Simulation summary

Calculations on MgGeSe$_{3}$ (R$\bar{3}$) with HSE yield a volume of 22.3 Å³/atom. Calculations on FeCo$_{2}$In$_{3}$Ga (C2/m) with SevenNet-l3i5 (machine-learned potential) yield a shear modulus (Hill average) of 36.19 GPa, a Young's modulus (Hill average) of 96.61 GPa, a highest zone-centre vibration of the computed cell of 262.4 cm⁻¹, an energy of mixing from FeCo2In4 and FeCo2Ga4 in the I4/mmm structure of 34.30 meV/atom, a Poisson's ratio (Hill average) of 0.335 and a longitudinal speed of sound in a polycrystal of 4.161 km/s. With PET-MAD-S 1.6 (machine-learned potential), we obtain for Y$_{2}$PdAl$_{6}$ (P$\bar{3}$m1) an elastic constant C44 of 43.07 GPa, a Poisson's ratio (Hill average) of 0.248, a longitudinal speed of sound in a polycrystal of 5.725 km/s, a transverse speed of sound in a polycrystal of 3.315 km/s and an elastic Debye temperature of 411.5 K. With HSE, we obtain for WSi$_{2}$ (Fddd) a density of states within about 0.4 eV of the Fermi level of 0.189 states/eV per atom and a highest zone-centre vibration of the computed cell of 449.1 cm⁻¹.